{"formula": "Sr3Ag4Sn2", "sg": "C2/m", "xc": "r²SCAN", "maximum ρλ over the transport axes [×10⁻¹⁶ Ω m²]": 44.6}
{"formula": "Pt-Ga-Sn compound Pt₆GaSn", "sg": "P4/mmm, tetragonal", "xc": "r²SCAN", "maximum ρλ over the transport axes [×10⁻¹⁶ Ω m²]": 23.1}